Co(CO)3(NO) on unpassivated NiAl(110) (coverage 1.08 per nm², intact) was studied in r2SCAN+rVV10, where its largest change in Co–N bond distance upon adsorption equals 0.232 Å and its largest change in Co–C bond distance upon adsorption equals 0.154 Å.